Calculated properties

| crystal | symmetry | case | functional | remark | result |
|---|---|---|---|---|---|
| Ru(0001) + 6.0 Cl nm⁻² (terrace) | - | etch step *RuO2Cl + *Cl → RuO2Cl2(g) (the Ru is an adatom, and takes Cl from the terrace), 1.01 nm² cell | RPBE//r2SCAN+rVV10 | not checked against measurements; its electronic state is in doubt | reaction energy (to the separated products) 2.24 eV; reaction energy (to the adsorbed products, before desorption) -0.06 eV; desorption energy of the gaseous product 2.30 eV |
| reaction IrO4(g) → IrO3(g) + O(g) | - | - | PBE0-D3(BJ)//ωB97X-D3(BJ) | not checked against measurements; the double hybrid and the other functionals disagree | bond dissociation energy at 0 K 2.34 eV |
| amorphous InGaZnO4 | - | O atom (neighbours Ga at 1.85 Å (which has 5 O), In at 2.08 Å (4 O), In at 2.10 Å (6 O); 3.79 Å from the defect) at an O vacancy (charge 0; the missing O was bonded to 3 In and 1 Ga; nearest metals In at 1.9 Å, In at 2.0 Å, In at 2.5 Å, Ga at 2.5 Å and Ga at 2.9 Å) | LAK ΔSCF on r2SCAN geometries | not checked against measurements; a learned potential made the glass | core-level O 1s binding-energy shift (relative to its element's mean in the defect-free film) -0.22 eV |
| m-HfO2 | - | In_{Hf}-V_{O} pair, on the O site with 3 Hf neighbours at a mean 2.08 Å, net spin 0 μB at charge +1 and 1 μB at charge 0 | HISS | one charge is never the lowest (negative U) | mass-weighted displacement ΔQ between the charge states (+1/0) 4.40 amu^½ Å; largest displacement of an atom between the charge states (+1/0) 0.31 Å |
| Si(110), with one H on each top Si atom | - | etch step (*Si)(*SiH)2SiH + H2O(g) → (*SiH)2SiH(OH) + *SiH (H2O breaking the Si-Si back bond), 1.25 nm² cell | transition-state theory on HSE06-D3(BJ)//r2SCAN+rVV10 with a ωB97M-V cluster correction | r2SCAN+rVV10 missed its lab check on barriers | log10 of the rate of crossing the barrier in s⁻¹ (from the gas at 1 Torr, per free site, 25 °C) -21.9; log10 of the rate of crossing the barrier in s⁻¹ (from the gas at 1 Torr, per free site, 250 °C) -11.4; log10 of the rate of crossing the barrier in s⁻¹ (from the gas at 1 Torr, per free site, 600 °C) -5.7; log10 of the rate constant of crossing the barrier in s⁻¹ (from the adsorbed state, 25 °C) -15.6 |
| BN | F-43m | As on N's site | DD-RSH-CAM | - | highest stable charge 2 e; lowest stable charge 0.00 e |
| clean Cu(111) surface | - | 1-hexyne adsorbed, 0.88 nm² cell | RPBE//r2SCAN+rVV10 | not checked against measurements | molecular adsorption energy (negative if bound) -0.19 eV |
| wurtzite GaN | P63mc | Sc on Ga's site next to a vacancy of N, net spin 1 μB at charge 0 and 2 μB at charge -1 | HISS + one-dimensional multiphonon theory with HSE06 coupling | the spin is unsure; such values missed their lab check badly, and real capture can be far faster | direct multiphonon capture cross-section at 300 K (electron capture at charge 0) 1.1e-16 cm² |
| OH-terminated amorphous SiO2 (4.1 OH nm⁻²) | - | etch step (*O)3SiF + COF2(g) → (*O)2SiF2 + *OCOF (COF2 breaking the Si-O back bond), at the Si that starts bonded to F at 1.58, O at 1.60, O at 1.61 and O at 1.63 Å, whose 1.63 Å bond breaks, 1.45 nm² cell | r2SCAN+rVV10 | one patch of a glass that a learned potential made; one site of one small amorphous model; the reference surface relaxed to a lower form; the surface is metastable, as it has a lower form | zero-point correction to the activation barrier (from the adsorbed state) -0.02 eV; zero-point correction to the transition-state energy (relative to the separated reactants) 0.00 eV; zero-point correction to the adsorption energy before reaction 0.02 eV; zero-point correction to the reaction energy (from the separated reactants to the product) 0.02 eV |
| crystalline LiF | Fm-3m | etch reaction LiF(s) + CH4(g) → Li(CH3)(g) + HF(g) | rev-vdW-DF2//r2SCAN+rVV10 | only r2SCAN+rVV10 has a lab check's verdict | overall reaction energy per atom removed 5.36 eV |
| t-HfO2:Ca (P42/nmc) with 3.12% Ca on the cation sublattice and 1.56% charge-compensating V_O on the O sublattice | - | stress-free, one quasi-random Hf31CaO63 cell | r2SCAN+rVV10 | - | density 10.323 g/cm³; effective polar phonon frequency 165 cm-1 |
| amorphous Si3N4 with 4.3 NH2 and 4.3 NH per nm² | - | reaction N-H* + Ru(tmm)(CO)3 → N-Ru(CO)3(tmm·H)* (Ru(tmm)(CO)3 = tricarbonyl(trimethylenemethane)ruthenium) at a full inhibitor layer of methanesulfonic acid (bound by MeSO3H + NH2* → CH3SO3* + NH3; 3.4 per nm²), less one molecule per cell,, 1.16 nm² cell, gas at 10 Pa | transition-state theory on rev-vdW-DF2//r2SCAN+rVV10 | not checked against measurements; its edge-sharing tetrahedra may be unusually reactive; one patch of a glass that a learned potential made; the slab has a lower form; with estimated vibrations | log10 of the rate constant of the reaction from the adsorbed state in s⁻¹ (250 °C) -5.8 |